Calculated properties

## Cr₁₆MoV₃Nb₄ (P4̄3m, #215)
MS-PBEl results
remark: doubtful: it includes the strain energy of another functional's geometry
mixing enthalpy with respect to F4̄3m NbVCr₄ and F4̄3m NbMoCr₄: 0.082 meV per atom